Calculated properties

1. In2Se2Te (C2, no. 5): r²SCAN+rVV10 volume 28 Å³ per atom
2. CSSeTa2 (P63mc, no. 186): r²SCAN+rVV10 volume 16 Å³ per atom
3. Ba2CaI2O2 (I4/mmm, no. 139): r²SCAN+rVV10 volume 27 Å³ per atom
4. F2LaO2Y (R3m, no. 160): DFT-HSE06 volume 14 Å³ per atom
5. Co3Pt7Ga2 (Immm): DFT-r2SCAN volume 14 Å³ per atom
6. CuSi49W25 (I4mm, no. 107): DFT-r2SCAN volume 13 Å³ per atom
7. MoFe3B4 (Pmmn): DFT-r2SCAN volume 9 Å³ per atom
8. Li13N7Zn4 (R-3m, no. 166): DFT-r2SCAN volume 10 Å³ per atom
9. O7Ti6 (R-3, no. 148): DFT-r2SCAN volume 10 Å³ per atom
10. AlLiMgO6Te (R3, no. 146): DFT-r2SCAN volume 10 Å³ per atom
11. GaLiRuSn (F-43m, no. 216): r²SCAN+rVV10 volume 15 Å³ per atom
12. HfZn (Cmcm): DFT-PBEsol volume 18 Å³ per atom
13. Ge15IrO48PSn7 (P1, no. 1): r²SCANh volume 13 Å³ per atom
14. Ca3CdSe4 (Pm-3m, no. 221): r²SCAN+rVV10 volume 25 Å³ per atom
15. AlN4PZn2 (I-4, no. 82): DFT-r2SCAN volume 10 Å³ per atom
16. Hf11N12 (R-3m, no. 166): r²SCAN+rVV10 volume 12 Å³ per atom
17. Bi3Ga5O12 (Pm, no. 6): DFT-r2SCAN volume 13 Å³ per atom
18. Bi2Na7Nb5O21 (R3, no. 146): DFT-r2SCAN volume 13 Å³ per atom
19. Ag14Ga7In6O28Rh (P-3, no. 147): r²SCANh volume 13 Å³ per atom
20. Cu2MgS6Sr2Ti (P21/c, no. 14): r²SCAN+rVV10 volume 19 Å³ per atom
21. Sc3TiRh4BiTe3 (P-43m): r²SCAN+rVV10 volume 20 Å³ per atom
22. Ag2Pt (P-3m1, no. 164): DFT-r2SCAN volume 16 Å³ per atom
23. In2N2Zr (P-3m1, no. 164): DFT-r2SCAN volume 18 Å³ per atom
24. La6N10Zr3 (C2/m, no. 12): DFT-r2SCAN volume 17 Å³ per atom